Computed values

Crystal  Symmetry  Method  Remark  Maximum zone-center phonon frequency (no LO-TO splitting) [cm^-1]
MgCdHg$_{2}$Se$_{4}$  I$\bar{4}$2m  r2SCAN  without LO-TO splitting  273